Calculated properties

amorphous phase of InGaZnO<sub>4</sub> (3 K/ps quench), O atom (neighbours Ga at 1.88 Å (which has 4 O), In at 2.22 Å (6 O), In at 2.28 Å (5 O), In at 2.31 Å (6 O)), defect-free, melt-quenched sample 2, broadened by 1 eV, energy scale aligned to the experimental peak of ZnO | LAK with a full core hole on r2SCAN geometries (remark: such values missed their lab check; a learned potential made the glass) | O K-edge XANES onset energy at σ = 0.25 Mb 532.18 eV | centroid energy of the O K-edge absorption spectrum between 528 and 548 eV 538.32 eV | location of the 1st of 2 maxima in the O K-edge absorption cross-section 533.7 eV | O K-edge photoabsorption peak location (no. 2 of 2) 539.1 eV
amorphous 2:1:1 indium-gallium-zinc oxide, Ga atom (bonded to 4 O; 2.47 Å from the defect) at an O vacancy holding two H (charge 0; as two H on metals; the missing O was bonded to 1 In, 1 Ga and 2 Zn; nearest metals In at 1.9 Å, Ga at 2.0 Å, Zn at 2.1 Å, Zn at 2.2 Å and Zn at 3.6 Å) | r²SCAN (remark: such values missed their lab check; a learned potential made the glass) | ⁷¹Ga quadrupolar coupling constant C_Q 13.1 MHz | quadrupole asymmetry parameter η 0.77
amorphous In-Zn oxide (In:Zn = 2:1), Zn atom (bonded to 4 O; 3.66 Å from the defect) at an O vacancy (charge +2; the missing O was bonded to 3 In; nearest metals In at 2.1 Å, In at 2.6 Å, In at 3.4 Å, In at 3.5 Å and In at 3.5 Å) | LAK on r2SCAN geometries (remark: such values missed their lab check; a learned potential made the glass) | ⁶⁷Zn quadrupole coupling C_Q (eQV_zz/h) -20.8 MHz
tetragonal Mo2B in I4/mcm | rev-vdW-DF2 | minimum B-B distance 2.381 angstrom | minimum B-Mo distance 2.375 angstrom | minimum Mo-Mo distance 2.650 angstrom
CH<sub>3</sub>C(CH<sub>2</sub>)OH* → CH<sub>3</sub>C(CH)OH* + H* on Ru(0001) | r2SCAN+rVV10//rev-vdW-DF2 (remark: not checked against measurements) | reaction energy with each species adsorbed separately -0.45 eV
Co(acac)2 adsorbed on Co/Si-terminated CoSi(100), acac: acetylacetonate | optB88-vdW//rev-vdW-DF2 (remark: the same calculation in rev-vdW-DF2 missed its lab check on binding energies) | ΔG<sub>ads</sub> (harmonic approximation, 200 °C, 10 Pa) -1.49 eV | ΔG<sub>ads</sub> (harmonic approximation, 300 °C, 10 Pa) -1.17 eV | ΔG<sub>ads</sub> (harmonic approximation, 400 °C, 10 Pa) -0.86 eV
gas-phase dissociation PO(OMe)2 → P(OMe)2 + O | r2SCAN-D4//ωB97X-D3(BJ) (remark: not checked against measurements) | bond dissociation energy (BDE) at 0 K 5.58 eV
clean p(2×2) Ge(100) with tilted (buckled) surface dimers and adsorbed SiCl<sub>4</sub>, not dissociated, surface concentration 0.78E14 cm-2 | RPA+rSE@PBEsol//r2SCAN+rVV10 (remark: not checked against measurements; at best metastable, as a reacted form is lower in r2SCAN+rVV10) | energy of adsorption, negative when adsorption is favorable -0.42 eV
α-cristobalite SiO2(101) with 4.9 single silanols per nm², etch step (*O)2Si(OH)2 + H2O(g) → (*O)Si(OH)3 + *OH (H2O breaking the Si-O back bond, with a neighbouring group of the surface as the proton's relay; once the site has reacted with 1 H2O), 1.63 nm² cell | r2SCAN+rVV10 (remark: the product has a lower form; charges from the smooth valence density) | sum of the Bader charges of the atoms from the gas phase (products adsorbed) -0.13 e
asymmetric 45.0° grain boundary (4 -4 1)/(-1 -14 10) (Σ99) in L12 Al3Sc | PBEsol + Landauer transport (remark: the same calculation in r2SCAN missed its lab check on pure metals' clean boundaries; a form of nearly equal energy has another resistance) | RA product 2.01 fΩ m² | electron reflection coefficient R (mean), (4 -4 1) side incidence 53.3 % | electron reflection coefficient R (mean), (-1 -14 10) side incidence 53.6 % | Landauer conductance per unit cross-sectional area 0.2655 ×10¹⁵ S/m²
slab model of the orthorhombic Pbcn HfO<sub>2</sub> (100) surface (free-standing, 6 cation layers), indexed in a 4.9 × 5.7 × 5.2 Å basis, double-sided H<sub>2</sub>O adsorption, 2 per side per 30 Å² cell | one-shot HSE06 on r2SCAN+rVV10 orbitals and geometries (remark: this method missed its lab check; sensitive to the arrangement of H; the k-mesh can miss a band edge) | mean bulk-based ionization potential (IP) of the top and bottom surfaces 8.30 eV
the gas-phase dissociative electron attachment e⁻ + GeH3I → GeH2I + H⁻ | ωB97M-V//ωB97X-D3(BJ) (remark: not checked against measurements) | 0 K thermochemical limit for the reaction 2.64 eV
TaCl<sub>5</sub>/Si<sub>3</sub>H<sub>8</sub> thermal ALD of TaSi<sub>2</sub> (TaCl<sub>5</sub> dosed first) on Si-terminated TaSi<sub>2</sub>(10-12), doses: 10 Pa for 2 s then 100 Pa for 10 s, with 5 s purges | a mean-field microkinetic model on rev-vdW-DF2 (worse than guessing on published processes) (remark: this model missed its lab check; some by-products' volatility is assumed; saturation is unsure, as dense layers rebuild the surface; self-limited growth; the amount may depend on the film's assumed reach) | net Si atom uptake per ALD cycle at 400 °C 6.3 atoms/nm² | net Ta atom uptake per ALD cycle at 400 °C 3.2 atoms/nm²
clean Ir(111) surface, surface Ir atom (bonded to 9 Ir, and to F of the adsorbate; level with the adsorbate-free surface's top heavy atom; one of 2 alike) beside reacted NF3 (split into FN (on Ir) and 2 × F (on Ir)), coverage = 0.98/nm2 | r2SCAN ΔSCF on r2SCAN+rVV10 geometries (remark: its lab check passed, but had no case like this; other products may be lower) | Ir 4f7/2 core-electron binding energy (CEBE) from E<sub>F</sub> on a scale anchored to one measured line 60.95 eV | Ir 4f7/2 chemical shift referenced to the substrate's own Ir 4f7/2 line 0.14 eV | initial-state contribution to the Ir 4f7/2 core-level shift relative to the substrate peak 0.13 eV | Ir 4f7/2 XPS shift due to final-state effects, measured from the substrate's own peak 0.01 eV
CuAu-type In<sub>0.5</sub>Ga<sub>0.5</sub>As, arsenic antisite on the gallium site (As<sub>Ga</sub>), alloy with ordered site occupancies, energetically preferred defect structure taken separately for each charge | DD-r2SCAN (remark: not checked against measurements) | min eig(P<sub>ij</sub>), elastic dipole tensor, q = +1, E<sub>F</sub> − E<sub>VBM</sub> = 0 (positive for expansion) 1.9 eV | P<sub>2</sub> (principal elastic dipole components ordered P<sub>1</sub> ≤ P<sub>2</sub> ≤ P<sub>3</sub>, positive = expansive), q = +1, E<sub>F</sub> = E<sub>VBM</sub> 5.1 eV | P<sub>max</sub>(q = +1, E<sub>F</sub> = E<sub>VBM</sub>), largest eigenvalue of the elastic dipole tensor (positive = expansion) 5.1 eV
N_O substitution in the Ru(0001)/amorphous SiO<sub>2</sub>/Ru(0001) sandwich containing 1.1 extra O per nm², interface 1, a-SiO<sub>2</sub> side, 9.7 Å from the electrode's surface plane, site bonded to 2 Si, 10.5×10¹³ /cm² | LAK (remark: one site in one model; includes a wider rearrangement of the stack; a lone defect's would differ; not checked against measurements) | E<sub>form</sub> (E<sub>F</sub> = electrode Fermi level, μ referenced to molecular N<sub>2</sub> and O<sub>2</sub>) 4.77 eV
bare Pnma-NiSi(010) (shortest cell edge along b), surface Ni atom (bonded to H and 4 Si, and to Al of the adsorbate; 0.1 Å above the adsorbate-free surface's top heavy atom) beside reacted AlHMe2 (split into CH4Al (on Ni and Si) and CH3 (on Si)), coverage = 0.89/nm2 | r2SCAN+rVV10 (remark: the thin slab distorts; the surface is metastable, as it has a lower form; other products may be lower) | d(Ni–H) 1.53 angstrom | shortest Ni–Si bond length 2.26 angstrom | longest Ni–Si bond length 2.38 angstrom | r(Ni_surf–Al_ads) 2.54 angstrom
ZrO<sub>2</sub>:(Al,F) in the polar Pca2₁ phase, 6.25% cation-site Al and 3.12% anion-site F, zero stress, single Zr<sub>30</sub>Al<sub>2</sub>O<sub>62</sub>F<sub>2</sub> SQS, lowest-energy unconstrained switching path found, 32 f.u. reversed | GGA-PBEsol (remark: not checked against measurements) | polarisation switching barrier 35.0 meV per formula unit
the aqueous cleavage of the Ga-O bond of Ga(OH)2(H2O)-OGa(OH)2(H2O) (a cluster model of Ga2O3) by H2SO4, 3 further explicit waters, etchant at 1 mol/L, its parts already together, a path on which the metal first binds the new group | LC-ωPBE-D3(BJ)/SMD//B3LYP-D4 (remark: this method missed its lab check; the metal has fewer neighbors than in many solids, so may react far more easily than its film; the metal may hold too few waters; ωB97M-V's barriers on metals are below measured ones; forms with a further bridge, which can be much lower, were left out) | Gibbs energy of activation at 25 °C taken as the largest increase from the reactants or any preceding minimum 57.8 kJ mol⁻¹ | log10 k (Eyring, per bond, k in s⁻¹, 25 °C, 1 M preassociated etchant) 2.7
one Zr-for-Si substitution 1.5 Å deep in CoSi<sub>2</sub>(111) with Si termination | BEEF-vdW on rescaled rev-vdW-DF2 geometries (remark: the same calculation in rev-vdW-DF2 missed its lab check on pure metals; the thin clean slab is slightly more stable with its upper planes slid) | substitutional formation energy E<sub>form</sub> (Zr supplied by solid zirconium, Si removed to solid silicon) 0.49 eV | solute segregation energy (zero at the corresponding site 6.1 Å deep, negative where this site is more stable) -0.04 eV
amorphous InZnO_x (In/Zn = 5/1), O atom (neighbours In at 2.05 Å (which has 5 O), In at 2.11 Å (6 O), In at 2.12 Å (6 O)), defect-free quenched configuration #1 | HSE06 ΔSCF on r2SCAN geometries (remark: not checked against measurements; a learned potential made the glass) | ΔE<sub>B</sub>(O 1s) with respect to the pristine-film O average -0.11 eV
SiHFBr<sub>2</sub> → SiHBr<sub>2</sub> + F (gas phase) | ωB97M-V//ωB97X-D3(BJ) (remark: not checked against measurements) | bond dissociation energy (BDE) at 0 K 6.52 eV
H interstitial in an amorphous Ga-Zn mixed oxide (Ga:Zn = 1:2 by moles of metal), 156-atom supercell, sample 7 | r2SCAN + transition-state theory (remark: a learned potential made the glass; the activation energy is too high, to judge by measurements) | activation energy for defect diffusion (charge +1, 100–400 °C) 1.39 eV | log₁₀(D₀ / cm² s⁻¹) for charge state +1, 100–400 °C -1.0
clean W(110) surface, reaction HfCpCl3 → Hf(C5H5)Cl2* + Cl* (HfCpCl3 = trichloro(cyclopentadienyl)hafnium) at a full inhibitor layer of (dimethylamino)trimethylsilane (bound by SiMe3(NMe2) → SiC5H14N* + ½ H2; 2.0 per nm²), less one molecule per cell,, 1.48 nm² supercell, gas pressure 10 Pa | transition-state theory on rev-vdW-DF2//r2SCAN+rVV10 (remark: not checked against measurements; an upper limit; with estimated vibrations) | base-10 logarithm of the reactive sticking coefficient, 250 °C 0.0